| formula | system | theory | remark | O 1s XPS binding energy shift (initial-state approximation) referenced to the mean of all O sites in the defect-free film [eV] | initial-state contribution to the O 1s binding energy shift, referenced to the same atom with no defect present [eV] |
|---|---|---|---|---|---|
| amorphous InGaZnO4 of low density (5.53 g/cm³) | O atom (bonded to 1 In, 1 Ga and 1 Zn; to 1 In, 1 Ga and 2 Zn without the defect; 2.83 Å from the defect) at an O vacancy holding one H (charge +1; as H on metal; the missing O was bonded to 1 In and 2 Zn; nearest metals Zn at 1.5 Å, Zn at 1.6 Å, In at 2.5 Å, Ga at 2.9 Å and Zn at 3.4 Å) | r2SCAN meta-GGA | not checked against measurements; a learned potential made the glass; without the cell's charged background, about 0.2 eV higher per unit of positive charge; with the core hole its sign may differ | -0.44 | -0.44 |